Computed values

formula & case & method & result \\
\hline
hydrogen-passivated germanium (111) surface & reaction SnCl4(g) + H* → SnCl3* + HCl(g) (exchange with a surface group; the two bonds swap partners) at a surface Ge atom, cell cross-section 1.25 nm² parallel to the surface & r2SCAN+rVV10 & d_Sn-Ge (new bond, final state) 2.64 Å \\
2×1-reconstructed Si(001), otherwise H-terminated & reaction SnH4(g) → SnH3* + H* (dissociative adsorption; SnH3 goes to the Ge atom and H to the Si atom) at the two atoms of one dimer (bare Si and bare Ge), cell cross-section 2.36 nm² parallel to the surface & r2SCAN+rVV10 & d_Sn-Ge (new bond, final state) 2.61 Å; d_H-Si (new bond, final state) 1.49 Å \\